Calculated properties

Calculations on VCo4Zn3 (I4/mmm) with r²SCAN yield a largest sphere-integrated spin magnetisation of 1.30 μB and a relative energy of the lowest-lying non-altermagnetic spin structure (lowest altermagnet taken as zero) of -45 meV per magnetic atom. Calculations on V6PdGa (Pm-3) with r²SCAN yield a largest sphere-integrated spin magnetisation of 0.84 μB. Calculations on CoRh6Pd (C2/m) with r²SCAN yield a largest sphere-integrated spin magnetisation of 2.27 μB. Calculations on Y4ZnC2S (P-6m2) with r²SCAN yield a largest sphere-integrated spin magnetisation of 0.21 μB.